We ran DFT (r2SCAN) on substitutional niobium on an titanium site in a-Ti₃₈B₂₅N₃₇ (mean over sites) (remark: a learned potential made the glass) and found that its Bader partial charge of niobium is 1.61 e, its Bader region volume of the Nb atom is 12.7 Å^3, its μ(Nb) is 0 μB and its shortest Nb–X distance (X = any atom) is 2.06 Å.
We ran DFT (r2SCAN) on Nb on Os's site in Os (space group P63/mmc) and found that its partial charge on niobium from Bader analysis is 1.43 e, its Nb magnetic moment is 0 μB, its defect relaxation volume is 3.3 Å^3 and its d_min(Nb-Os) is 2.70 Å.